DFT results

| formula | space group | case | method | remark | initial-state shift in Y 3d core-electron binding energy (ΔCEBE) from its perfect-crystal value, for a single atom 4.0 Å from the defect center [eV] | initial-state shift in Y 3d core-electron binding energy (ΔCEBE) from its perfect-crystal value, for a single atom 4.5 Å from the defect center [eV] | initial-state shift in Y 3d core-electron binding energy (ΔCEBE) from its perfect-crystal value, for a single atom 4.6 Å from the defect center [eV] | initial-state shift in Y 3d core-electron binding energy (ΔCEBE) from its perfect-crystal value, for a single atom 4.8 Å from the defect center [eV] |
|---|---|---|---|---|---|---|---|---|
| cubic Y2O3 | Ia-3 | Zr on Y's site next to a vacancy of O, charge -1, on the Y site with 6 O at 2.25 to 2.33 Å | r²SCAN | such values missed their lab check, which had only other elements; the ground state's spin is unsure | -0.29 | -0.38 | -0.34 | -0.37 |